First-principles data

ωB97M-V/SMD//B3LYP-D4 with no outer waters run on aqueous [Ni(C4H4NO2)(H2O)5]⁺, octahedral, triplet, ligand bound by 1 amide N; ligand, in any protonation state: succinimidate finished: Wiberg bond order from Ni to the ligand's amide N = 0.24, lowest Ni–O(H2O) WBI = 0.14, largest Wiberg index between nickel and any aqua ligand = 0.17